Calculated properties

Formula & System & Functional & Remark & Stiffness tensor element c$_{44}$ [GPa] & Stiffness tensor element c$_{55}$ [GPa] & Stiffness tensor element c$_{66}$ [GPa] \\
\hline
polar orthorhombic (Pca21) HfO$_{2}$ with Ce on 3.12% of the cation sites & unstressed, one Hf$_{31}$CeO$_{64}$ special quasi-random structure, single-domain, long axis labelled 1, positive 3 along the polarization relative to the fluorite parent phase & DFT-PBEsol & not checked against measurements & 90 & 90 & 130 \\
Pca21-phase Hf$_{0.5}$Zr$_{0.5}$O$_{2}$ with germanium on 6.25% of its cation sites and charge-uncompensated vacancies on 1.56% of its O sites & unstressed, one Hf$_{15}$Zr$_{15}$Ge$_{2}$O$_{63}$ special quasi-random structure, single-domain, long axis labelled 1, positive 3 along the polarization relative to the fluorite parent phase & DFT (LDA) & not checked against measurements & 78 & 83 & 117 \\
Pca21-phase ZrO$_{2}$ with calcium on 3.12% of its cation sites, 1.56% of its O sites vacant to compensate and a further 1.56% vacant without compensation & unstressed, one Zr$_{31}$CaO$_{62}$ special quasi-random structure, single-domain, long axis labelled 1, positive 3 along the polarization relative to the fluorite parent phase & DFT-r2SCAN & not checked against measurements & 79 & 74 & 106 \\
polar orthorhombic (Pca21) ZrO$_{2}$ with Sr on 6.25% of the cation sites and compensating vacancies on 3.12% of the O sites & unstressed, one Zr$_{30}$Sr$_{2}$O$_{62}$ special quasi-random structure, single-domain, long axis labelled 1, positive 3 along the polarization relative to the fluorite parent phase & DFT-HSE06 & not checked against measurements & 82 & 63 & 92 \\
polar orthorhombic (Pca21) HfO2 with uncompensated vacancies on 4.69% of the O sites & stress-free, Hf32O61 cell, single domain, axis 1 the long one and 3 along the polarization as counted from fluorite & DFT (LDA) & not checked against measurements & 94 & 101 & 143 \\
polar orthorhombic (Pca21) Hf$_{0.5}$Zr$_{0.5}$O$_{2}$ with Ti on 6.25% of the cation sites & (111) thin film under -1% epitaxial strain, equal biaxial, one Hf$_{15}$Zr$_{15}$Ti$_{2}$O$_{64}$ SQS supercell, single-domain, Cartesian 1 along the longest lattice vector of the polar cell, 3 along +P with fluorite as the zero of polarization & r2SCAN+rVV10 & not checked against measurements & 92 & 96 & 137 \\
polar orthorhombic HfO$_{2}$ (S.G. 29, Pca21), 1.56% O site vacancies, uncompensated & film orientation: (001), biaxial strain: 0%, cell: Hf$_{32}$O$_{63}$, single domain, long axis: 1, polarization direction (fluorite reference): 3 & DFT (LDA) & not checked against measurements & 96 & 102 & 144 \\
Pca2₁ Hf$_{0.5}$Zr$_{0.5}$O$_{2}$ & (111) thin film under +3% epitaxial strain, equal biaxial, one Hf$_{16}$Zr$_{16}$O$_{64}$ SQS supercell, single-domain, Cartesian 1 along the longest lattice vector of the polar cell, 3 along +P with fluorite as the zero of polarization & r2SCAN+rVV10 & not checked against measurements & 80 & 51 & 100 \\